Calculated properties

With r2SCAN on r2SCAN+rVV10 geometries, we obtain for a C atom (in a molecule with no bond to the surface; bonded to 4 C) of intact adsorbed tBuCOOH on OH-terminated amorphous SiO₂ (4.1 OH nm⁻²) (adsorbed at a surface density of 0.69 × 10¹⁴ per cm²) (remark: one small patch, and a learned potential made the glass; the surface is metastable, as it has a lower form) a Bader charge of C (ground state) of 0.05 e, a Bader charge of C (with the core hole, counting its charge) of -1.00 e and an adsorbate's gain of Bader electrons with the core hole (which overstates the charge transfer) of 0.07. With r2SCAN on r2SCAN+rVV10 geometries, we obtain for a C atom (bonded to H, 2 C and Zr; one of 5 alike) of intact adsorbed ZrCp(NMe2)3 on bare TiN(100) (coverage 0.86 per nm²) a Bader charge of C (ground state) of -0.17 e and a range of the initial-state C 1s shifts over the like atoms (highest less lowest) of 0.05 eV. Calculations on a C atom (in C2H5Zn; bonded to 3 H and C) of reacted ZnEt2 (split into C2H5Zn (on Mo) and C2H5 (on Mo)) on Mo(110), with half a layer of O in threefold hollows (2×1) (coverage 0.89 per nm²) with r2SCAN on r2SCAN+rVV10 geometries (remark: other products may be lower) yield a Bader charge of C (ground state) of 0.08 e, a Bader charge of C (with the core hole, counting its charge) of -1.09 e and an adsorbate's gain of Bader electrons with the core hole (which overstates the charge transfer) of 0.49. With r2SCAN on r2SCAN+rVV10 geometries, we obtain for a C atom (in C5H7O2; bonded to O and 2 C; one of 2 alike) of reacted acetylacetone (enol) (split into C5H7O2 (on Hf) and H (on O)) on surface-hydroxylated m-HfO₂(001) (7.6 OH_br/nm²) (adsorbed at a surface density of 0.95 × 10¹⁴ per cm²) (remark: other products may be lower) a Bader charge of C (ground state) of 0.79 e, a Bader charge of C (with the core hole, counting its charge) of -0.32 e, an adsorbate's gain of Bader electrons with the core hole (which overstates the charge transfer) of 0.15 and a range of the initial-state C 1s shifts over the like atoms (highest less lowest) of 0.11 eV. Calculations on silicon carbide (P6₃mc) (4H-type stacking) with r2SCAN yield a Bader charge of C (on the site beside 4 Si) of -2.75 e and a Bader charge of Si (on the site beside 4 C) of 2.75 e. With r2SCAN on r2SCAN+rVV10 geometries, we obtain for a C atom (bonded to 3 H and C) of intact adsorbed BuSH on Ru(0001), with a quarter layer of O in hcp hollows (2×2) (coverage 0.99 per nm²) a Bader charge of C (ground state) of 0.01 e, a Bader charge of C (with the core hole, counting its charge) of -1.12 e and an adsorbate's gain of Bader electrons with the core hole (which overstates the charge transfer) of 0.34. Calculations on a C atom (bonded to H and 2 C; one of 3 alike) of intact adsorbed MgCp2 on Si(100)-(2×1), with one NH2 and one H on each dimer, and every NH2 on the same side of the row (coverage 0.85 per nm²) with r2SCAN on r2SCAN+rVV10 geometries (remark: partly dissociated, with a bond stretched by over 18%) yield a Bader charge of C (ground state) of -0.15 e, a Bader charge of C (with the core hole, counting its charge) of -1.26 e and an adsorbate's gain of Bader electrons with the core hole (which overstates the charge transfer) of 0.12. Calculations on interstitial carbon (Cᵢ) in tantalum (Im3̄m) (ground-state configuration, C adjacent to 6 Ta) with r2SCAN yield a Bader charge of C of -1.95 e and a Bader volume of C of 10.6 Å³. Calculations on a C atom (bonded to H, 2 C and Zr; one of 5 alike) of intact adsorbed ZrCp(NMe2)3 on bare MgO(100) surface (adsorbed at a surface density of 0.71 × 10¹⁴ per cm²) with r2SCAN on r2SCAN+rVV10 geometries (remark: a bond of the surface opens) yield a Bader charge of C (ground state) of -0.10 e, a Bader charge of C (with the core hole, counting its charge) of -1.23 e, an adsorbate's gain of Bader electrons with the core hole (which overstates the charge transfer) of 0.15 and a range of the initial-state C 1s shifts over the like atoms (highest less lowest) of 0.12 eV. Calculations on a C atom (in C2F3O2; bonded to 3 F and C) of the adsorbed product of the step OH* + CF3COOH → O2CCF3* + H2O on hydroxyl-covered wurtzite-type ZnO(0001) bearing 5.6 bridge-bonded OH groups per square nanometer (adsorbed at a surface density of 0.92 × 10¹⁴ per cm²) with r2SCAN on r2SCAN+rVV10 geometries (remark: the slab has an unscreened polarization field; the product may have lower forms) yield a Bader charge of C (ground state) of 1.85 e. With r2SCAN on r2SCAN+rVV10 geometries, we obtain for a C atom (in C2H5S; bonded to 2 H, C and S) of the adsorbed product of the step OH* + EtSH → SEt* + H2O on OH-terminated β-Ga₂O₃(010) with 5.8 terminal and 5.8 bridging hydroxyls per nm² (adsorbed at a surface density of 0.73 × 10¹⁴ per cm²) (remark: the product may have lower forms) a Bader charge of C (ground state) of -0.08 e, a Bader charge of C (with the core hole, counting its charge) of -1.09 e and an adsorbate's gain of Bader electrons with the core hole (which overstates the charge transfer) of 0.20. With r2SCAN on r2SCAN+rVV10 geometries, we obtain for a C atom (bonded to 3 H and Si; one of 3 alike) of intact adsorbed SiMe3(NMe2) on pristine C54 TiSi₂(001) (adsorbed at a surface density of 0.64 × 10¹⁴ per cm²) (remark: the thin slab distorts; the surface is metastable, as it has a lower form; a bond of the surface opens) a Bader charge of C (ground state) of -0.76 e and a range of the initial-state C 1s shifts over the like atoms (highest less lowest) of 0.24 eV.